a-InGaZnO<sub>4</sub>, Ga atom (bonded to 5 O; 3.99 Å from the defect) at an O vacancy holding one H (charge -1; as H on metal; the missing O was bonded to 1 In, 1 Ga and 1 Zn; nearest metals In at 1.8 Å, Zn at 1.9 Å, Ga at 2.1 Å, In at 2.7 Å and In at 3.5 Å)
functional: HSE06 on r²SCAN geometries
remark: such values missed their lab check; a learned potential made the glass; it may ionize in a larger cell; metals trap two of the electrons, and in HSE06 such forms are almost never as stable as charge +1
⁷¹Ga C_Q: -26.8 MHz

amorphous multicomponent oxide with In, Ga and Zn cations in a mole ratio of 1:2:1, Ga atom (bonded to 4 O at 1.80 to 1.86 Å), defect-free, quenched sample 2
functional: LAK on r²SCAN geometries
remark: such values missed their lab check; a learned potential made the glass
⁷¹Ga C_Q: -12.2 MHz

amorphous indium-gallium oxide (2:1 In:Ga), Ga atom (bonded to 4 O; to 5 O without the defect; 2.51 Å from the defect) at an O vacancy holding one H (charge -1; as H on metal; the missing O was bonded to 3 In and 1 Ga; nearest metals In at 1.7 Å, Ga at 2.2 Å, In at 2.2 Å, Ga at 2.5 Å and Ga at 3.5 Å)
functional: LAK on r²SCAN geometries
remark: such values missed their lab check; a learned potential made the glass; metals trap two of the electrons, and in HSE06 such forms are almost never as stable as charge +1
⁷¹Ga C_Q: -25.1 MHz

amorphous In-Ga-Zn oxide (In:Ga:Zn = 4:2:3), Ga atom (bonded to 4 O at 1.82 to 1.90 Å) (the lower in coupling of 2 such), defect-free, quenched sample 5
functional: HSE06 on r²SCAN geometries
remark: such values missed their lab check; a learned potential made the glass; the sign means little, as η is near 1
⁷¹Ga C_Q: -16.6 MHz

amorphous In-Ga-Zn oxide (In:Ga:Zn = 2:1:2), Ga atom (bonded to 4 O at 1.79 to 1.87 Å) (the higher in coupling of 2 such), defect-free, quenched sample 4
functional: LAK on r²SCAN geometries
remark: such values missed their lab check; a learned potential made the glass
⁷¹Ga C_Q: -13.3 MHz

amorphous Ga2O3, Ga atom (with a share of the trapped electrons; neighbours O at 1.88, 1.91 and 1.95 Å; nearest metal Ga at 2.44 Å; 3.81 Å from the defect) at interstitial H (charge -1; as a hydroxyl; nearest metals Ga at 2.4 Å, Ga at 2.5 Å, Ga at 2.5 Å, Ga at 2.6 Å and Ga at 2.7 Å)
functional: HSE06 on r²SCAN geometries
remark: such values missed their lab check; a learned potential made the glass; metals trap two of the electrons, and in HSE06 such forms are almost never as stable as charge +1; includes a lasting rearrangement of the glass; the sign means little, as η is near 1
⁷¹Ga C_Q: 20.1 MHz
η (EFG): 0.95

amorphous gallium-zinc oxide (5:1 Ga:Zn), Ga atom (bonded to 4 O at 1.83 to 1.92 Å), defect-free, quenched sample 2
functional: LAK on r²SCAN geometries
remark: such values missed their lab check; a learned potential made the glass
⁷¹Ga C_Q: -11.3 MHz

amorphous multicomponent oxide with In, Ga and Zn cations in a mole ratio of 3:1:2, Ga atom (bonded to 4 O; 3.25 Å from the defect) at an O vacancy (charge 0; the missing O was bonded to 1 In, 1 Ga and 2 Zn; nearest metals Ga at 1.7 Å, Zn at 1.8 Å, Zn at 1.9 Å, In at 2.6 Å and Ga at 3.3 Å)
functional: r2SCAN
remark: such values missed their lab check; a learned potential made the glass
⁷¹Ga C_Q: -11.1 MHz
η (EFG): 0.71

amorphous In-Ga-Zn oxide (In:Ga:Zn = 3:1:1), Ga atom (bonded to 4 O; 3.73 Å from the defect) at interstitial H (charge +1; as a hydroxyl; nearest metals In at 2.4 Å, In at 2.8 Å, Zn at 2.8 Å, In at 2.8 Å and In at 2.9 Å)
functional: r2SCAN
remark: such values missed their lab check; a learned potential made the glass
⁷¹Ga C_Q: 19.9 MHz
η (EFG): 0.50

amorphous multicomponent oxide with In, Ga and Zn cations in a mole ratio of 2:3:1, Ga atom (bonded to 5 O at 1.84 to 2.18 Å), defect-free, quenched sample 1
functional: HSE06 on r²SCAN geometries
remark: such values missed their lab check; a learned potential made the glass
⁷¹Ga C_Q: -17.7 MHz

amorphous Ga-Zn oxide (Ga:Zn = 2:1), Ga atom (bonded to 4 O at 1.82 to 1.89 Å), defect-free, quenched sample 2
functional: LAK on r²SCAN geometries
remark: such values missed their lab check; a learned potential made the glass
⁷¹Ga C_Q: 18.9 MHz

amorphous multicomponent oxide with In, Ga and Zn cations in a mole ratio of 1:3:2, Ga atom (bonded to 4 O; 3.57 Å from the defect) at interstitial H (charge +1; as a hydroxyl; nearest metals Ga at 2.3 Å, Zn at 2.4 Å, Zn at 2.7 Å, Zn at 2.7 Å and Ga at 3.2 Å)
functional: HSE06 on r²SCAN geometries
remark: such values missed their lab check; a learned potential made the glass; the sign means little, as η is near 1
⁷¹Ga C_Q: 5.6 MHz